Q: What does DFT-PBEsol give for the Bi_Nb defect in Li2NbO6Os in R-3, rhombohedral (1 in every 4 substituted)?
A: The lattice constant a is 5.140 Å, the lattice constant c is 13.91 Å, the mean distance from the doped site to its 6 nearest neighbours is 2.234 Å and the change in volume per atom is 2.260 %.

Q: What does DFT-PBE give for Ge substituting for In in In in Fm-3m (1 in 27)?
A: The lattice constant a is 4.765 Å, the mean distance from the doped site to its 12 nearest neighbours is 3.308 Å and the change in volume per atom is -1.063 %.